Simulation summary

Compound, Symmetry, Theory, Result
Cs-K compound Cs6K7, P6_3/mmc, r2SCAN+rVV10, ρ_calc 1.45 g/cm3; E_hull (compound itself excluded from the hull) 2 meV per atom; cohesive energy (E_coh) 0.86 eV per atom; total DOS at the Fermi energy 0.89 per eV per atom
antifluorite K2Te, -, hybrid DFT (HSE06), computed E_g 2.94 eV